| crystal | space group | system | method | remark | mass-weighted atomic displacement between the relaxed 0 and -1 charge states [amu^½ Å] | maximum atomic displacement between charge states 0 and -1 [angstrom] |
|---|---|---|---|---|---|---|
| cubic C | Fd-3m | substitutional palladium impurity, total magnetization (μB): 2 for q = 0, 3 for q = -1 | HISS | the spin is unsure | 1.09 | 0.11 |